Simulation summary

r2SCAN predicts that trigonal PdCuSb2 (space group P-3m1, no. 164) (with the lattice vectors of PdAuSb2) has a bulk resistivity at room temperature of 21.3 μΩ cm.
B3PW91 gives orthorhombic Zr3P2O3 (space group Cmcm, no. 63) a calculated Eg (direct) of 1.581 eV.
PBEsol+SOC predicts that Ni6FeSb (space group Cmmm) has a net magnetization of 0.51 μB/atom.
r2SCAN predicts that hexagonal SrHOBr (space group P63mc, no. 186) has a V/N of 20.2 A^3/atom.
PBEsol gives rhombohedral MoV2C2 (space group R-3m, no. 166) a density of states within about 0.2 eV of the Fermi energy of 0.748 states/eV per atom, a polycrystalline shear modulus in the Voigt-Reuss-Hill approximation of 139.6 GPa, a Hill-averaged Young's modulus of 354.5 GPa, an elastic modulus C11 of 488.9 GPa, an elastic modulus C12 of 127.2 GPa and an elastic modulus C13 of 162.1 GPa.
rev-vdW-DF2 gives orthorhombic Ca2Pd2Ag (space group Immm, no. 71) (remark: doubtful: it includes the strain energy of another functional's geometry) an enthalpy of formation of -0.58 eV per atom.
SevenNet-0 (machine-learned potential) gives rhombohedral Sn3AsO4F3 (space group R3, no. 146) a K0 of 9 GPa.
HSE06 predicts that monoclinic CdV2Te4 (space group C2/m, no. 12) (with the lattice vectors of MgV2Te4) has a calculated energy gap of 0.00 eV.
SCAN gives cubic TiNbAl4 (space group F-43m, no. 216) a density of states within about 0.2 eV of the Fermi energy of 0.440 states/eV per atom.
r2SCAN gives In2Ga3SbAs4 (space group R3m) (remark: without LO-TO splitting) a maximum zone-center phonon frequency (no LO-TO splitting) of 254 cm-1.
HSE06 predicts that monoclinic Cd2Hg2SeS3 (space group C2, no. 5) (remark: without LO-TO splitting) has a maximum zone-center phonon frequency (no LO-TO splitting) of 277 cm-1.
PBEsol predicts that tetragonal K2SrIn (space group P4/mmm, no. 123) has a V/N of 47.6 A^3/atom.